Formula & Symmetry & System & Method & Remark & Surface energy [J/m²] \\
\hline
orthorhombic UCoGe (211) surface & No. 62 & - & r²SCAN & - & 1.36 \\
monoclinic Hf$_{2}$CoAs (100) surface & No. 11 & - & r²SCAN & - & 1.62 \\
La2Ni12P7 & P-6 & (21-31) surface, no spin & r²SCAN & - & 1.30 \\
tetragonal BaCrO$_{4}$ (001) surface & No. 88 & no spin & r²SCAN & - & 0.40 \\
tetragonal OsCd$_{3}$In$_{8}$Sn$_{4}$As$_{16}$ (101) surface & No. 119 & - & r²SCAN+rVV10 & - & 0.68 \\
In2Se3 & P-3m1 & (0001) surface & r²SCAN+rVV10 & - & 0.13 \\
rhombohedral Mg$_{3}$MoO$_{6}$ (0001) surface & No. 146 & - & r²SCAN & - & 0.97 \\
tetragonal LaZn$_{3}$Si (101) surface & No. 107 & - & r²SCAN & - & 1.30 \\
hexagonal Mn3Ge & P63/mmc & (30-31) surface & r²SCAN & - & 1.31 \\
orthorhombic Rh$_{3}$Te$_{2}$ (021) surface & No. 63 & - & r²SCAN+rVV10 & - & 1.19 \\
monoclinic Co$_{2}$P$_{2}$O$_{7}$ (010) surface & No. 14 & - & r²SCAN+U+rVV10 & - & 0.85 \\
rhombohedral Sc$_{3}$InS$_{6}$ (0001) surface & No. 146 & another cut & r²SCAN & - & 0.36 \\
rhombohedral BaHf(BO$_{3}$)$_{2}$ (0001) surface & No. 167 & - & r²SCAN & may be polar & 1.80 \\
Zr2NiGe2 & C2/m & (112) surface, no spin & r²SCAN & - & 1.85 \\
tetragonal La$_{4}$SbTe$_{7}$ (110) surface & No. 115 & - & r²SCAN & - & 0.51 \\
cubic Sr$_{7}$AgPd$_{24}$O$_{32}$ (100) surface & No. 204 & - & r²SCAN & - & 1.83 \\